DFT results

Crystal & System & Theory & Remark & d_max(Zn-C) within the adsorbate [Å] & Maximum C–C bond distance in the adsorbate [Å] \\
\hline
Zn(C2H5)2 adsorbed on Ru(0001) precovered with 2.5 acac per nm² & 1.59 nm² cell, acac: acetylacetonate & rev-vdW-DF2 & an adsorbed state may be short-lived; only a state on top of the layer, and a chemisorbed one may have been missed & 1.96 & 1.54 \\